Simulation summary

bis(1-dimethylamino-2-methyl-2-propoxo)tin adsorbed on bare Cu(111), associative (non-dissociative) adsorption at 0.67 nm⁻²
functional: rev-vdW-DF2
remark: partly dissociated, with a bond stretched by over 18%
shortest bond from adsorbate Sn to surface Cu: 2.54 Å